Simulation summary

1. Rb₂KRhF₆ in No. 225, (110) surface, 12.6 Å film: HSE06 hybrid DFT surface energy 0.33 J m-2